Simulation summary

Task: estimate the MACE-MPA-0 (machine-learned potential) result for ordered Mg0.5Zn0.5O (space group P3m1, #156).
Answer: relative energy E_rel (reference: Fmm2 structure) -9.090 meV per atom

Q: What does PBE0@PBE give for ordered In0.5Ga0.5S0.5Se0.5 (space group Pm, #6)?
A: The theoretical minimum direct band gap is 2.098 eV.